We ran GGA-PBEsol on a neutral yttrium vacancy defect in a sheet of YHSe2 (32-atom host supercell, chemical potentials taken from the elemental phases) and found that its formation energy is 7.27 eV.

We ran optB88-vdW on In substituting for Al in Zr3CuAl3Si2 (P31m) (1 in 9) and found that its electronic density of states near the Fermi level (within about 0.4 eV) is 0.410 states/eV per atom.

We ran PBEsol+DMFT on nickel-site zinc in Ir2CoNi (I4/mmm, #139) (sublattice concentration 1/8) and found that its largest screened d-shell local moment in the paramagnetic phase is 0.490 Bohr magnetons and its largest instantaneous d-shell magnetic moment is 1.565 Bohr magnetons.

We ran r²SCAN on neutral antisite antimony on the palladium sublattice in PdCu4Sb (F-43m, #216) (24-atom host supercell, chemical potentials taken from the elemental phases) and found that its formation energy is 0.84 eV.

We ran HSE06 on TmNi4Au (F-43m, #216) (remark: doubtful: the cells may be in different spin or electronic states, so their differences needn't come from the stated change) and found that its electronic density of states near the Fermi level (within about 0.4 eV) is 0.770 states/eV per atom, its spin polarization near E_F is -76.97 % and its largest local spin magnetic moment μ_spin is 1.712 Bohr magnetons.

We ran GGA-PBEsol on the (100) surface of Ru3PtNi2 (Pmma) (3.7 Å film) and found that its E_surf is 2.70 J/m^2.

We ran PET-MAD-S 1.6 (machine-learned potential) on a Sc4GeTe4(110) slab (C2/m, #12) (film 15.1 angstroms in thickness) and found that its E_surf is 1.03 J/m^2.

When a MoReS2Te2(110) slab (Imm2, #44) (film 15.0 angstroms in thickness) is calculated with PET-OMat-S (machine-learned potential), the E_surf is 0.55 J/m^2.

We ran GGA-PBEsol on a B2PSb(11-20) slab (R3m, #160) (film 8.6 angstroms in thickness) and found that its theoretical VBM–CBM gap is 0.19 eV.

We ran r²SCAN on a RhPd(10-11) slab (P-3m1, #164) (film 9.1 angstroms in thickness) and found that its E_vac − E_F is 4.84 eV.

We ran PET-OMAD-S (machine-learned potential) on Sr2RuGa (R3m) and found that its cell volume per atom is 32.2 A^3/atom.

When a MnIr2Ni6(001) slab (P-1, #2) (film 5.4 angstroms in thickness) is calculated with r²SCAN (remark: not the ground state), the E_vac − E_F is 4.36 eV.

We ran GGA-PBEsol on YAlN2 (Pna21) and found that its theoretical max. energy gap near E_F is 2.347 eV and its theoretical highest occupied to lowest unoccupied eigenvalue gap is 2.347 eV.

When a neutral molybdenum vacancy defect (site 3 of 3) in V2W5Mo5 (C2/m, #12) (36-atom host supercell, chemical potentials taken from the elemental phases) is calculated with r²SCAN, the formation energy is 4.03 eV.

We ran PBEsol+DMFT on magnesium-site indium in half-Heusler MgNiSb (F-43m, #216) (sublattice concentration 1/8) and found that its largest screened d-shell local moment in the paramagnetic phase is 0.046 Bohr magnetons and its largest instantaneous d-shell magnetic moment is 0.913 Bohr magnetons.

We ran r²SCAN on lanthanum-site potassium in rhombohedral LaGaO3 (sublattice concentration 1/8) and found that its lattice parameter a is 5.543 Å, its c-axis length is 13.31 Å, its mean distance between the dopant and its 3 nearest neighbours is 2.625 Å and its relative change in mean atomic volume is 0.132 %.

We ran HSE06 on neutral antisite germanium on the beryllium sublattice in BeAcGeH (P3m1, #156) (36-atom host supercell) and found that its theoretical highest occupied to lowest unoccupied eigenvalue gap is 0.026 eV.

We ran GGA-PBEsol on the (10-10) surface of Ta2VFe3 (P63/mmc) (12.6 Å film) and found that its ⟨d_NN⟩ is 2.454 Å, its film thickness (nucleus to nucleus) is 11.29 Å and its shortest nearest-neighbor distance is 2.213 Å.

We ran r2SCAN+D3(BJ)+SOC on BaCuAs (I41md, #109) (remark: doubtful: it includes the strain energy of another functional's geometry) and found that its E_f is -0.86 eV atom⁻¹.

When aluminum-site zirconium in Co2AlSi2 (P-3m1, #164) (sublattice concentration 1/9) is calculated with LDA (remark: doubtful: it includes the strain energy of another functional's geometry), the substitution energy is 1.03 eV.

When zirconium-site yttrium in Zr2ZnGa3 (R-3m, #166) (sublattice concentration 1/8) is calculated with GGA-PBEsol, the electronic density of states near the Fermi level (within about 0.4 eV) is 0.482 states/eV per atom.

We ran r2SCAN+SOC on iridium-site bismuth (site 2 of 2) in TaIr (Pmma, #51) (sublattice concentration 1/12) (remark: doubtful: it includes the strain energy of another functional's geometry) and found that its substitution energy is 3.57 eV.

We ran M08-SO on GaIn3P3As (Pm, #6) and found that its theoretical VBM–CBM gap is 2.46 eV.

We ran LDA on a Zr3Rh2NiGa3(10-10) slab (P-62m, #189) (film 18.5 angstroms in thickness) and found that its E_vac − E_F is 3.72 eV.